Computed values

[r2SCAN] AlCoRhNi (No. 47) (remark: doubtful: the cell and its end members may not have kept one structure): energy of mixing from AlCo2Ni and AlRh2Ni in the P4/mmm structure = 0.400 meV/atom